## ordered KNa₁.₅Li₀.₅NiO₂ (C222)
LDA+U results
net magnetization: 0.2 μB/atom

## MoFe₂Pt₃(110) slab (P4/mmm), 5.7 Å slab
DFT (PBEsol) results
net magnetization: 1.1 μB/atom

## TiPt₂, (010) surface slab, ~8 Å thick, outermost Pt replaced by Pd
DFT (PBEsol) results
net magnetization: 0.1 μB/atom

## Pt2Ni (I41/amd), (001) surface, 22.8 Å film
r2SCAN+rVV10 results
net magnetization: 0.5 μB/atom